Computed values

| crystal | system | functional | remark | reaction barrier from the adsorbed state [eV] | transition-state energy relative to the separated reactants [eV] | reaction energy from the separated reactants to the adsorbed products [eV] | reaction energy between isolated reactants and isolated products [eV] | desorption energy of the gaseous by-product [eV] |
|---|---|---|---|---|---|---|---|---|
| a-SiO2 with an OH site density of 4.1 sites/nm² | reaction C6H4N3* + H2 → benzotriazole + H* at a full inhibitor layer of benzotriazole (bound by benzotriazole + OH* → C6H4N3* + H2O; 2.1 per nm²), 1.45 nm² supercell | HSE06-D3(BJ)//r2SCAN+rVV10 | r2SCAN+rVV10 missed its lab check on layers' densities and losses; one patch of a glass that a learned potential made; the slab has a lower form | 1.55 | 1.46 | 0.05 | 0.94 | 0.89 |